compound, space group, case, theory, remark, result
otherwise H-covered Si(001)-2×1, -, "reaction AsH2* + H* → AsH* + H2(g) (elimination from an adsorbed fragment; the group's H leaves with the other site's H, and its As atom bonds to that site) at the two atoms of one dimer (Si-AsH2 and Si-H), 2.36 nm² cell", r2SCAN+rVV10, -, zero-point correction to the reaction energy (to the separated products) -0.14 eV
wurtzite AlN, "P6_3mc, no. 186", "Ga-vacancy pair (Ga_Al–V_N), lowest-energy structure taken separately for each charge", HSE06, its two charges lie on unlike sites or axes; not checked against measurements, transition level above valence band (0/-1) 4.49 eV; pressure coefficient of the transition level's height above the valence band (0/-1) 9 meV/GPa; pressure coefficient of the transition level's depth below the conduction band (0/-1) 35 meV/GPa
reaction Ru(C6H6)(chd)* → Ru(cyclo[CH2CHCHCHCHCH])(C6H6)* + H* on Ru(0001) precovered with 10.1 H per nm², -, "1.59 nm² cell, chd: 1,3-cyclohexadiene", harmonic transition-state theory on RPBE//rev-vdW-DF2, "the search may have missed a lower arrangement of the layer; may be too fast, as any rise to the separated fragments isn't counted; the reactant is unbound in this method, so this means little", log10 of the forward rate constant in s⁻¹ (200 °C) 5.5; log10 of the forward rate constant in s⁻¹ (300 °C) 6.7; log10 of the forward rate constant in s⁻¹ (400 °C) 7.6
the gas-phase dissociative electron attachment e⁻ + RuCpH → RuH + Cp⁻, -, -, B2GP-PLYP-D3(BJ)//ωB97X-D3(BJ), not checked against measurements, thermochemical threshold energy at 0 K 2.24 eV
amorphous In-Ga-Zn oxide (In:Ga:Zn = 3:1:2), -, "In atom (bonded to 5 O; to 6 O without the defect; 2.40 Å from the defect) at an O vacancy (charge +2; the missing O was bonded to 2 In and 1 Ga; nearest metals In at 2.3 Å, In at 2.4 Å, Ga at 2.6 Å, Zn at 3.4 Å and Ga at 3.5 Å)", LAK on r2SCAN geometries, "such values missed their lab check, which had only other elements; a learned potential made the glass", quadrupole coupling C_Q of ¹¹⁵In -175 MHz
pristine TiN(100), -, "reaction [C2H5O]* + RuCp2 → C5H5* + [C2H5O]Ru(C5H5) (RuCp2 = bis(cyclopentadienyl)ruthenium) at a full inhibitor layer of ethanol (bound by EtOH → C2H5O* + ½ H2; 6.7 per nm²), 1.78 nm² supercell", r2SCAN+rVV10, "not checked against measurements; from a constrained structure, not a true saddle", transition-state energy (relative to the separated reactants) 6.31 eV; activation barrier (from the adsorbed state) 6.81 eV
sublimation 1/2 Ti2(C3H9NSi)2(C5H4Me)2Cl2(s) → TiC9ClH16NSi(g) (C3H9NSi has SMILES C[Si](C)(C)[N-2]), -, "molecular crystal, SG P-421c, 4 f.u./primitive cell", r2SCAN-D4//rev-vdW-DF2, the same calculation in rev-vdW-DF2 missed its lab check on differences between like compounds, static sublimation energy (no vibrations) 267.1 kJ/mol; sublimation enthalpy at 298 K (estimated as the static energy minus 2RT) 262.1 kJ/mol
a free-standing (100) film of 6 cation layers cut from antipolar orthorhombic (Pbca) HfO2, -, "indexed on a 10.0 × 5.2 × 5.0 Å cell, at -3% biaxial strain, bare", r2SCAN+rVV10, not checked against measurements; it may have no barrier to the lower form; only metastable, surface stress along the cell's 4.89 Å edge (positive if tensile) 4.06 N/m; surface stress perpendicular to the cell's 4.89 Å edge (positive if tensile) 5.41 N/m; magnitude of the shear surface stress along the cell's 4.89 Å edge 3.70 N/m
the reaction WF* → W* + F* on W(110), -, -, harmonic transition-state theory on optB88-vdW//rev-vdW-DF2, the same calculation in rev-vdW-DF2 missed its lab check on barriers, "log10 of the forward rate constant in s⁻¹ (200 °C) 2.6; log10 of the forward rate constant in s⁻¹ (300 °C) 4.4; log10 of the forward rate constant in s⁻¹ (400 °C) 5.6; log10 of the backward rate constant in s⁻¹ (300 °C, per site at unit coverages) 9.9"
near-interface Si dangling bond with three O neighbours in SiO2/Si(001) (model 3), -, "3.6 Å into the amorphous SiO2 from interface 2, total charge 0, reaction: Si• + NH3 → Si-NH2 + H", HSE06 + transition-state theory with a kT/h prefactor, one path at one site in one model; the bonds that change differ from those named; the products have a lower arrangement; not checked against measurements, log10 of the zero-point-corrected reverse rate per second (at 125 °C) 7.6; log10 of the zero-point-corrected reverse rate per second (at 400 °C) 10.0
AlClI → AlI + Cl (gas phase), -, -, ωB97M-V//ωB97X-D3(BJ), not checked against measurements, bond dissociation energy at 0 K 2.94 eV
amorphous Al2O3 with 7.2 OH per nm², -, "reaction O-H* + MoO2Cl2 → O-MoO2Cl* + HCl at a full inhibitor layer of methanesulfonic acid (bound by MeSO3H + OH* → CH3SO3* + H2O; 3.6 per nm²), 1.11 nm² cell, gas at 10 Pa", transition-state theory on rev-vdW-DF2//r2SCAN+rVV10, not checked against measurements; one patch of a glass that a learned potential made; the slab has a lower form; with estimated vibrations, log10 of the rate constant of the reaction from the adsorbed state in s⁻¹ (400 °C) -0.9
an interstitial N2 molecule in amorphous In-Ga-Zn oxide (In:Ga:Zn = 1:4:1), -, "at a site beside a void where it rests at charge 0 as an N2 molecule, with N bonded to no metal, and N bonded to no metal, Fermi level at the conduction band minimum, against N2 gas", HSE06, a learned potential made the glass; not checked against measurements; without dispersion; one site in one model, formation energy (charge 0) 0.72 eV
gaseous RuOF4, -, name: tetrafluorooxoruthenium, r2SCAN-D4//ωB97X-D3(BJ), -, electronic energy of the triplet relative to the singlet 0.16 eV
(CH3)2AlCl adsorbed on the Ge(111) surface with each topmost Ge bonded to a single H, -, "not dissociated, surface concentration 0.80E14 cm-2", RPBE-D3//r2SCAN+rVV10, not checked against measurements, adsorption energy (against half a free [AlMe2Cl]2 molecule) 0.06 eV
rearranged hydroxylated (OH-terminated) hexagonal La2O3(0001) surface at an adsorbed HCl coverage of 1.7 nm⁻², -, 1.20 nm² surface cell, r2SCAN+rVV10, "a rebuilt layer, which a real surface needn't reach", mean Bader charge (added H bonded to 1 La and 1 O) 0.58 e; mean H-La bond length (added H bonded to 1 La and 1 O) 2.594 Å; mean H-O bond length (added H bonded to 1 La and 1 O) 0.995 Å
periclase (MgO), -, "B-F pair (B_Mg–F_O), charge +1, Cs symmetry, atom: the defect's B, with 3 O and 3 Mg as neighbours", r2SCAN, -, "single-atom (Einstein) wavenumber (stiffest axis, with all other atoms held) 708 cm-1; single-atom (Einstein) wavenumber (middle axis, with all other atoms held) 661 cm-1; single-atom (Einstein) wavenumber (softest axis, with all other atoms held) 640 cm-1"
Pd2Si, P-62m, "F trapped at a vacancy of Si, the lowest of the inequivalent Si sites, F next to 1 Si, host Si displaced off the lattice sites", r2SCAN, -, vibrational energy ħω of F in the fixed host (lowest of three modes) 23 meV; vibrational energy ħω of F in the fixed host (middle of three modes) 23 meV; vibrational energy ħω of F in the fixed host (highest of three modes) 49 meV
Al, "Fm-3m, no. 225", "freestanding (111) thin film (t = 0.69 nm), 3-atomic-layer slab, ordered F adsorption on the top side at a coverage of 7.3 × 10¹⁴ atoms/cm²", r2SCAN, partly reconstructed from the ideal cut, relaxed interlayer spacing (layers 1 and 2 from the top) 2.395 Å; relaxed interlayer spacing (layers 2 and 3 from the top) 2.427 Å
amorphous InGaZnO4 of low density (4.75 g/cm³), -, "O atom (bonded to 2 In and 1 Zn; 2.78 Å from the defect) at an O vacancy holding two H (charge 0; as two H on metals; the missing O was bonded to 2 In, 1 Ga and 1 Zn; nearest metals Zn at 2.0 Å, Ga at 2.4 Å, In at 2.5 Å, In at 2.5 Å and Ga at 3.3 Å)", LAK on r2SCAN geometries, such values missed their lab check; a learned potential made the glass, quadrupole coupling C_Q of ¹⁷O 4.70 MHz
O2CH⁻ + Sr DEA channel of gaseous Sr(O2CH), -, -, PBE0-D3(BJ)//ωB97X-D3(BJ), not checked against measurements, thermochemical threshold energy at 0 K 1.34 eV
"indium gallium oxide (amorphous, 1 In per 1 Ga)", -, "O atom (bonded to 2 In and 1 Ga at 1.82 to 2.21 Å), sample 4, generated by quenching, no defect introduced", r2SCAN, such values missed their lab check; a learned potential made the glass, quadrupole coupling C_Q of ¹⁷O 3.90 MHz; field-gradient asymmetry η 0.32
Y_Hf at the 180° domain wall on (010) in polar orthorhombic HfO2 (space group Pca2_1), -, "with the tetragonal pattern kept and the polar layers in register, at -1% biaxial strain across the polar axis, charge -1, defect at (0, 0, 0) of the non-polar parent's cell, one defect per 53 Å² of wall", r2SCAN on r2SCAN+rVV10 geometries, "not checked against measurements; the wall is held partway through a step, so it depends on the defects' spacing; uncorrected for its images' field, which can attract the wall", binding energy to the wall (positive if they attract) 0.032 eV
step in which adsorbed MoO2Cl2 and adsorbed B react to give adsorbed MoO2Cl and adsorbed BCl on Mo(110), -, -, harmonic transition-state theory on RPBE//rev-vdW-DF2, -, "log10 of the forward rate constant in s⁻¹ (200 °C, per site at unit coverages) 2.9; log10 of the forward rate constant in s⁻¹ (300 °C, per site at unit coverages) 4.6; log10 of the forward rate constant in s⁻¹ (400 °C, per site at unit coverages) 5.9; log10 of the backward rate constant in s⁻¹ (300 °C, per site at unit coverages) 3.3"